First-principles data

crystal & symmetry & case & theory & theoretical bandgap energy [eV] \\
\hline
In₃Al₅P₆As₂ & R3m, rhombohedral & - & HSE06 hybrid DFT & 1.35 \\
Si5C3 & R3m & +2% uniaxial strain along [0001] & WC & 0.00 \\